amorphous InGaZnO4 of low density (5.53 g/cm³), O atom (bonded to 1 In, 1 Ga and 1 Zn at 1.81 to 2.12 Å), defect-free, quenched sample 6 by LAK on r2SCAN geometries (remark: such values missed their lab check; a learned potential made the glass) => ¹⁷O quadrupolar coupling constant C_Q 3.87 MHz